DFT (LDA) run on AlSnSe₃ (P3̄1m) finished: formation energy = -0.49 eV per atom
MS-B86bl run on Nb₃TiCN₂ (Imm2) (remark: doubtful: it includes the strain energy of another functional's geometry) finished: formation energy = -0.88 eV per atom
DFT-PBEsol run on Ti4CN (I-4m2) finished: formation energy = -1.07 eV per atom
DFT-HSE06 run on TiVInC (P6̄m2) finished: formation energy = -0.64 eV per atom
WC run on LaMg₂Si₂ (I4/mmm) (remark: doubtful: it includes the strain energy of another functional's geometry) finished: formation energy = -0.48 eV per atom
RPA@PBEsol run on Ta₂WIr (Fm3̄m) (remark: doubtful: it includes the strain energy of another functional's geometry) finished: formation energy = -0.32 eV per atom
WC run on AlInGa2As3Sb (Amm2) finished: formation energy = -0.21 eV per atom
DFT (LDA) run on CaBi₂SO₃ (Cm) finished: formation energy = -1.54 eV per atom
PET-OMAD-S (machine-learned potential) run on Mg₃Zn₃Te₅Se (Cm) (remark: doubtful: it includes the strain energy of another functional's geometry) finished: formation energy = -0.55 eV per atom
RPA@r²SCAN run on TiMnRhSn (F4̄3m) finished: formation energy = -0.53 eV per atom
DFT-HSE06 run on Ga4AlN4Sb (R3m) finished: formation energy = -0.46 eV per atom
BEEF-vdW run on Ba3SrSn2S8 (C2) finished: formation energy = -1.56 eV per atom